Simulation summary

compound & case & functional & remark & result \\
\hline
the aqueous oxidation of the Si-H bond of Si(GeH3)(SiH3)2-H (a cluster model of SiGe) by HO2⁻ & 3 further explicit waters, etchant at 1 mol/L, multistep oxidation & r²SCAN-D4/SMD//B3LYP-D4 & this method missed its lab check & Gibbs energy change ΔG for forming the prereaction complex from the separated reactants at 25 °C 29.3 kJ/mol; relative Gibbs energy of TS1 (Si-O formation, 25 °C, separated reactants taken as zero) 34.5 kJ/mol; free energy ΔG of the reaction intermediate referenced to infinitely separated reactants (adduct, 25 °C) 16.6 kJ/mol; TS2 free energy at 25 °C referenced to infinitely separated reactants (H-O bond making, Si-H and O-O bond breaking) 44.2 kJ/mol; Gibbs free energy of the product complex relative to the separated reactants at 25 °C -407.7 kJ/mol \\
a-InGaZnO (In:Ga:Zn = 1:1:2) & Zn atom (bonded to 4 O at 1.94 to 2.04 Å), non-defective cell, melt-quench realization 3 & LAK on r²SCAN geometries & such values missed their lab check; a learned potential made the glass & C_Q(⁶⁷Zn) -13.0 MHz \\